DFT results

According to r2SCAN, InGa4P3NSb (space group Cm) (remark: doubtful: the cell and its end members may not have kept one structure) has an energy of mixing ΔE_mix (reference states: InGa4P4Sb and InGa4N4Sb, both in space group Imm2) of 83.67 meV/atom.